Simulation summary

[vdW-DF-cx] tetragonal Hf3 Te2 (I4/mmm): E_form = -0.62 eV atom⁻¹
[r2SCAN+rVV10] tetragonal Ag1 F6 U1 (P4_2/mcm), (112) facet: surface energy γ = 0.31 J m-2
[r2SCAN] Hf5ZrN3 (C2/m), (111) surface: surface energy γ = 2.43 J m-2
[r2SCAN+rVV10] rhombohedral Pb2 Se1 Te1 (R-3m): B_0 = 49 GPa
[r2SCAN] MgPd6In (I4mm), (114) surface (remark: on the first side of (114), with the saddle 0.67 eV below the gas): r2SCAN activation energy for H2S dissociation from the gas phase = 0.00 eV
[r2SCAN] orthorhombic Ba1 K1 O4 P1 (Pnma): B_0 = 61 GPa
[r2SCAN] tetragonal As4 Be1 Ge2 Zn1 (I-4): mean atomic volume = 21.1 Å³ per atom
[r2SCAN+rVV10, against HSE06's band edges] monoclinic S1 Se1 Si1 (P2_1/c), I_Se: defect donor level below the conduction band edge = 1.48 eV, acceptor energy level E_A measured from the top of the valence band = 2.22 eV, depth of the defect's deepest level from the nearer band edge = 1.48 eV